Simulation summary

amorphous Ga-Zn-O with Ga:Zn = 1:5, Zn atom (bonded to 4 O at 1.84 to 2.09 Å), defect-free, melt-quenched sample 5; LAK on r²SCAN geometries (remark: such values missed their lab check; a learned potential made the glass); ⁶⁷Zn quadrupolar coupling constant C_Q: -29.5 MHz
amorphous In-Zn oxide (In:Zn = 1:2), Zn atom (bonded to 4 O; to 5 O without the defect; 3.75 Å from the defect) at an O vacancy holding one H (charge -1; as H on metal; the missing O was bonded to 2 In and 2 Zn; nearest metals Zn at 1.9 Å, In at 2.1 Å, In at 2.3 Å, Zn at 2.7 Å and Zn at 3.2 Å); HSE06 on r²SCAN geometries (remark: such values missed their lab check; a learned potential made the glass; it may ionize in a larger cell; metals trap two of the electrons, and in HSE06 such forms are almost never as stable as charge +1); ⁶⁷Zn quadrupolar coupling constant C_Q: 23.2 MHz
amorphous In-Zn oxide (In:Zn = 1:5), Zn atom (bonded to 4 O at 1.95 to 2.04 Å), defect-free, quenched sample 3; r²SCAN with semicore states (remark: such values missed their lab check; a learned potential made the glass); ⁶⁷Zn quadrupolar coupling constant C_Q: 15.9 MHz